First-principles data

compound, system, theory, remark, ¹³⁹La isotropic hyperfine coupling constant [MHz], anisotropic HF constant b of ¹³⁹La (defined by A∥ = a + 2b) [MHz]
hexagonal La2O3, "carbon incorporated on the oxygen sublattice (C_O), charge 0, spin 1, on the O site with 6 La at a mean 2.73 Å, about C2h symmetry, nucleus: La with 6 O at 2.34 to 2.74 Å and 1 C at 2.80 Å, 2.8 Å from the atom with the most spin, mean of 2 alike", PBEsol on HSE06 geometries, the isotropic part lacks core polarization, 8.78, 8.29